Calculated properties

[r2SCAN+rVV10] SiO2(101) (α-cristobalite, 4.9 single silanols/nm²), band of the bend of CH bonded to two C and Hf (the 3rd highest in wavenumber of 4 such; 6 modes per cell) at the reacting site after the step O-H* + Hf(MeCp)2Me(OMe) → O-Hf(MeCp)2Me* + MeOH, A_cell = 1.6 nm² (remark: not checked against measurements; the product may have lower forms): infrared intensity (per cell, field normal to the surface) = 13 km/mol
[rev-vdW-DF2] clean Si(001)-2×1, band of the wag of NH2 bonded to Ge (mixed with the Ge-N stretch of NH2 bonded to Ge; one mode per cell) at the reacting site after the step NH3(g) → NH2* + H* (at neighbouring atoms of two dimers in one row (bare Ge and bare Ge)), 2.4 nm² cell (remark: not checked against measurements; the product may have lower forms): infrared intensity (per cell, field normal to the surface) = 4.8 km/mol
[GGA-PBEsol] β-Si3N4(0001) with 6.0 NH2 and 6.0 NH per nm², band of the twist of NH2 bonded to Hf and Si (mixed with the rock of NH2 bonded to Hf and Si; the lower in wavenumber of 2 such; 2 modes per cell) at the reacting site after the step N-HfCl3* + N2H4 → N-HfCl2(NHNH2)* + HCl (earlier: HfCl4 binds at N-H and loses Cl as HCl), 1.5 nm² cell (remark: not checked against measurements; the product may have lower forms; rough, from few k-points): infrared intensity (per cell, summed over both in-plane directions) = 200 km/mol
[GGA-PBEsol] (2×1)-reconstructed Ge(100) surface with each dimer capped by one SH and one H and all SH on the same side of the row, band of the skeletal bend at Hf bonded to three N and S (mixed with the skeletal bend at N bonded to two C and Hf; torsion of CH3 bonded to N; one mode per cell) at the reacting site after the step S-H* + Hf(NMe2)4 → S-Hf(NMe2)3* + HNMe2, A_cell = 1.3 nm² (remark: not checked against measurements; the product may have lower forms; rough, from few k-points): infrared intensity (per cell, summed over both in-plane directions) = 45 km/mol
[r2SCAN+rVV10] bare Ru(0001) surface, band of the symmetric Ga-C stretch of CH3 bonded to Ga (one mode per cell) at the reacting site after the step GaMe3 → GaMe2* + Me*, A_cell = 1.0 nm² (remark: not checked against measurements; the product may have lower forms): infrared intensity (per cell, field normal to the surface) = 5.7 km/mol
[GGA-PBEsol] hydroxylated α-Al2O3(0001) (15.3 bridging OH/nm²), band of the bend of OH bonded to two Al (the highest in wavenumber of 3 such; one mode per cell) at the reacting site after the step O-SiMe3* + TiCl4 → O-TiCl3* + SiMe3Cl (earlier: SiMe3(NMe2) binds at O-H and loses NMe2 as HNMe2), A_cell = 1.4 nm² (remark: not checked against measurements; the product may have lower forms): infrared intensity (per cell, field normal to the surface) = 23 km/mol
[GGA-PBEsol] bare Mo(110) surface, band of the umbrella of CH3 bonded to Mo and Si (mixed with the antisymmetric deformation of CH3 bonded to Mo and Si; 3 modes per cell) at the reacting site after the step SiMe3(NMe2) → SiMe3* + NMe2*, A_cell = 1.1 nm² (remark: not checked against measurements; the product may have lower forms): infrared intensity (per cell, field normal to the surface) = 3.2 km/mol
[GGA-PBEsol] amorphous HfO2 with 6.7 OH/nm², band of the symmetric C-H stretch of CH3 bonded to Si (3 modes per cell) at the reacting site after the step O-H* + SiMe3(NMe2) → O-SiMe3* + HNMe2, A_cell = 1.2 nm² (remark: not checked against measurements; one small patch, and a learned potential made the glass; the product may have lower forms; rough, from few k-points): infrared intensity (per cell, summed over both in-plane directions) = 21 km/mol